First-principles data

Zn4CdMgO6 (P1), N_O (site 2 of 6), on 1 of 12 sublattice sites by PBEsol => unit-cell parameter a 3.281 angstrom, b-axis length 5.288 angstrom, c 8.743 angstrom, average bond length at the dopant site (4 nearest neighbors) 1.980 angstrom, relative change in mean atomic volume -0.118 %
ZnHgSeTe (P3m1) by r2SCAN => unit-cell parameter a 4.339 angstrom, c 7.116 angstrom